Calculated properties

| Crystal | Symmetry | Case | Theory | Remark | Result |
|---|---|---|---|---|---|
| orthorhombic WMn2B4 | Immm | - | DFT-LDA | - | DOS within ~0.2 eV of E_F 0.404 states/eV per atom; spin polarisation in the vicinity of the Fermi level -27.58 %; maximum local spin moment 1.630 μ_B |
| Si7C | Pm | at 2.5 GPa | v2-sregTM | - | DOS within ~0.2 eV of E_F 0.069 states/eV per atom |
| monoclinic Ta2CoMo6 | C2/m | - | DFT (PBEsol) | - | DOS within ~0.2 eV of E_F 0.869 states/eV per atom; spin polarisation in the vicinity of the Fermi level 4.99 %; maximum local spin moment 1.251 μ_B |
| rhombohedral NiNbO3 | R-3c | - | v2-sregTM | - | DOS within ~0.2 eV of E_F 0.757 states/eV per atom; spin polarisation in the vicinity of the Fermi level -97.47 %; maximum local spin moment 1.115 μ_B |
| Y3Pd3Zn2Cd | Amm2 | - | OFR2 | - | DOS within ~0.2 eV of E_F 0.708 states/eV per atom |
| tetragonal Cr2Mn3Al | P4/mmm | at 2.5 GPa | DFT (r2SCAN) | - | DOS within ~0.2 eV of E_F 0.506 states/eV per atom |
| stannite Cu2FeSnS4 | - | - | DFT-LDA | not the ground state | DOS within ~0.2 eV of E_F 0.382 states/eV per atom; spin polarisation in the vicinity of the Fermi level -61.29 %; maximum local spin moment 3.181 μ_B |
| HfPt7 | Fm-3m | - | MVS | - | DOS within ~0.2 eV of E_F 0.895 states/eV per atom |
| tetragonal HfTa3W4 | P4/mmm | - | DFT (r2SCAN) | - | DOS within ~0.2 eV of E_F 0.918 states/eV per atom |
| rhombohedral Mg4Pd3Au | R-3m | - | PBEsol+SOC | - | DOS within ~0.2 eV of E_F 0.346 states/eV per atom |
| monoclinic CrRu2 | C2/m | -2.4% biaxial strain in the (001) plane | rev-vdW-DF2 | - | DOS within ~0.2 eV of E_F 1.035 states/eV per atom |
| tetragonal Zr5Zn2Al | I4/mmm | - | optB88-vdW | - | DOS within ~0.2 eV of E_F 0.894 states/eV per atom |